Calculations on an O atom (bonded to 2 In and 1 Zn; 3.29 Å from the defect) at interstitial H (charge -1; as a hydroxyl; nearest metals Zn at 2.5 Å, In at 2.5 Å, In at 2.6 Å, Zn at 2.6 Å and In at 3.6 Å) in low-density non-crystalline InGaZnO4 (mass density 5.24 g/cm³) with DFT (r2SCAN) (remark: such values missed their lab check; a learned potential made the glass; metals trap two of the electrons, and in HSE06 such forms are almost never as stable as charge +1; includes a lasting rearrangement of the glass) yield a C_Q(¹⁷O) of 5.17 MHz and a quadrupole asymmetry parameter η of 0.21.